| Formula | System | Theory | Remark | Result |
|---|---|---|---|---|
| Mo(110) with one threefold-site O atom per two top-layer Mo atoms (2×1 periodicity) | C atom (in CH3; bonded to 3 H, and to 3 Mo of the surface) of reacted GaMe3 (split into C2H6Ga (on O) and CH3 (on Mo)), coverage 0.89 per nm² | PBEsol ΔSCF on r²SCAN+rVV10 geometries | its lab check passed, but had no case like this; other products may be lower | C 1s binding energy (referenced to the Fermi level, calibrated to one measured line) 283.91 eV |
| bare β-Si3N4 (0001) surface | C atom (in CH3; bonded to 3 H, and to Si of the surface) of reacted CH4 (split into CH3 (on Si) and H (on N)), coverage 0.67 per nm² | PBEsol ΔSCF on r²SCAN+rVV10 geometries | its lab check passed, but had no case like this; the surface is metastable, as it has a lower form; other products may be lower | C 1s core ionization energy (relative to the vacuum level of the surface with no adsorbate, calibrated using one experimental peak) 289.17 eV |